Simulation summary

crystal & space group & system & measured & functional & remark & result \\
\hline
CoPdNi4 & Cmmm & (001) plane strained biaxially by +2.25%, remaining dimensions unchanged & - & DFT-PBEsol & - & net magnetic moment 0.8 μB per atom \\
PbHg2ZnTe4 & R3m & - & - & WC & - & mean electron effective mass 0.10 electron masses \\
VMoN & P4/nmm & in the unit cell of NbMoN & - & DFT-PBEsol & - & computed band gap 0.0 eV \\
Fr2Tl2I3Br & Pm & +1% uniaxial strain along [001] & - & hybrid DFT (HSE06) & - & volume 51 Å³ per atom \\
HfMnAu4 & P4/mmm & under 4 GPa & - & DFT-PBEsol & - & lowest optical phonon at the zone centre (negative if imaginary) 61.56 cm⁻¹ \\
CH4 & I-43m & - & - & PBEsol+D3(BJ) & without LO-TO splitting & highest zone-center phonon frequency 3074 cm⁻¹ \\
KTaO3 & Pm-3m & uniaxial strain ε = +1% along [111] & unstrained KTaO3 (perovskite, cubic, Pm-3m): band gap 3.65 eV (77 K, second of two analyses, Faraday effect) & hybrid DFT (HSE06) & - & computed band gap 3.5 eV \\
Ti3InN & Pm-3m & uniaxial strain ε = +4.5% along [001] & - & MACE-MPA-0 (machine-learned potential) & without LO-TO splitting & highest zone-center phonon frequency 370 cm⁻¹ \\
Cu4TeSe5 & I4/m & - & - & DFT-PBEsol & - & bulk modulus 93 GPa \\
Cd4HgS3Te2 & R3m & +6.75% shear strain between [11-20] and [1-100] & - & DFT-PBEsol & - & energy relative to the unstrained cell 6.802 meV/atom; shear stress 1.195 GPa \\
CaMgScIn & F-43m & - & - & MS2 & - & density of states within about 0.2 eV of the Fermi level 0.609 states/eV per atom; mean Fermi velocity 3.259 10⁵ m/s \\
HfSSe & P3m1 & biaxial ε∥ = +1%, (0001) plane & - & r2SCAN+D3(BJ) & without LO-TO splitting & highest zone-center phonon frequency 316 cm⁻¹ \\
Sn2SSeTe2 & C2 & - & - & vdW-DF3-opt1 & - & formation energy -0.2 eV per atom \\
ZrSSe & P3m1 & under 3 GPa & - & r2SCAN+D3(BJ) & - & volume 22 Å³ per atom \\
GaAlSb2 & P2/m & - & - & TASK & - & mean electron effective mass 0.16 electron masses \\
Ge4SSe3 & R-3m & - & - & DFT-PBEsol & - & formation energy -0.2 eV per atom \\
BiY3Se6 & Pm & - & - & DFT (LDA) & - & formation energy -1.5 eV per atom \\
Pt4Pd6LiAg & I4/mmm & - & - & DFT (LDA) & doubtful: it includes the strain energy of another functional's geometry & formation energy -0.1 eV per atom \\
HfGeSi2O8 & Immm & - & - & DD-PBE0 & - & computed smallest direct gap 5.291 eV \\
InBrI2 & Cm & - & - & HSE06+D3 & - & computed smallest direct gap 2.802 eV \\
TiNiGe & Pnma & +1.5% biaxial strain in the (001) plane & - & PET-OMat-S+D3(BJ) (machine-learned potential) & - & lowest optical phonon at the zone centre (negative if imaginary) 105.3 cm⁻¹ \\
LiSe8 & C2 & - & - & DFT-PBEsol & - & lowest optical phonon at the zone centre (negative if imaginary) 28.53 cm⁻¹ \\
Al2SeS & Pmn21 & - & - & DFT-PBEsol & - & formation energy -0.7 eV per atom \\
Ba2Y2O5 & C2/m & - & - & DFT (r2SCAN) & - & lattice constant a 12.35 Å; lattice constant b 4.299 Å; lattice constant c 7.083 Å; density 5.655 g/cm³; mean distance to the nearest neighbour 2.348 Å; β of the conventional cell 123.7 ° \\